{"formula": "Ga₂O₃(010) (β phase, hydroxylated, terminal OH 5.8/nm², bridging OH 5.8/nm²)", "case": "band of the bend of OH bonded to two Ga (mixed with the bend of OH bonded to Ga; the 5th highest in wavenumber of 6 such; 5 modes per cell), slab model with a cell area of 1.4 nm²", "xc": "r²SCAN+rVV10", "remark": "noisy force constants", "share of the assigned vibration in the band [%]": 67}
{"formula": "zinc-blende indium monophosphide", "sg": "F-43m", "case": "Si_In-P_In complex, charge +1, Cs symmetry, local vibrational mode: the 7th highest of 10 found about its light atoms, in a phonon gap", "xc": "DFT (r2SCAN)", "remark": "its lab check passed, but had no case like this; the defect has a further local mode, which wasn't calculated; further local modes may be missing", "ν_harm [cm⁻¹]": 215, "harmonic frequency with the defect's ²⁸Si replaced by ³⁰Si [cm⁻¹]": 214}
{"formula": "a-In–Ga–Zn–O with cation ratio In:Ga:Zn = 5:1:6", "case": "O atom (neighbours Zn at 2.00 Å (which has 4 O), Zn at 2.19 Å (5 O), In at 2.19 Å (6 O), In at 2.21 Å (6 O)), pristine, quenched model 3, 1 eV broadening, energies calibrated against the measured ZnO peak", "xc": "r²SCAN with a full core hole", "remark": "not checked against measurements; a learned potential made the glass", "O K-edge σ_abs at peak 1 of 2 [Mb]": 0.83, "O K-edge XAS peak cross-section (peak 2 of 2) [Mb]": 1.17}
{"formula": "a single Cu adatom on Si0.5Ge0.5(100)-(2×1), with one H on each dimer atom", "case": "unreacted with the surface", "xc": "rev-vdW-DF2", "remark": "the same calculation in r2SCAN+rVV10 missed its lab check; an atom lies within the surface", "adsorption energy relative to the isolated gas-phase atom (positive = exothermic) [eV]": 1.74}